DFT results

Compound	Theory	Remark	Activation barrier from the adsorbed reactant [eV]
I transfer from adsorbed SiF2I to the Ni/Si-terminated NiSi(010) surface (unit cell with b < a < c) to give SiF2* and I*	r2SCAN+rVV10//rev-vdW-DF2	the same calculation in rev-vdW-DF2 missed its lab check	0.19